compound	space group	functional	remark	ΔH_f [eV per atom]
vanadium molybdenum sulfide V2MoS6	C2/m	rVV10	-	-0.91
Zr2Mo2SiGe	P21/m	MACE-MPA-0 (machine-learned potential)	-	-0.68
La2LuNiAl3Ge2	Amm2	PET-OMat-S (machine-learned potential)	-	-0.69
Sc6As2SeS3	C2	r2SCAN+rVV10	doubtful: it includes the strain energy of another functional's geometry	-1.97
Ni-Cu-Sn compound NiCu2Sn4	C2/m	BEEF-vdW	doubtful: it includes the strain energy of another functional's geometry	-0.03
HfTeSe4	P2/m	HSE06+D3(BJ)	doubtful: it includes the strain energy of another functional's geometry	-0.73
Cs2CeI5Br	Cm	MS2	doubtful: it includes the strain energy of another functional's geometry	-1.61
FePt4Pd	P4/mmm	DFT (PBEsol)	-	-0.11
CrSb3Se8	R-3m	rev-vdW-DF2	-	-0.25
Nb-Cu-Al compound Nb2CuAl3	P63/mmc	hybrid DFT (HSE06)	-	-0.49
MgSc2GeO6	R3	r2SCAN+rVV10	doubtful: it includes the strain energy of another functional's geometry	-3.15
La-Ir-Rh compound La3Ir7Rh2	R-3m	DFT (PBEsol)	-	-0.51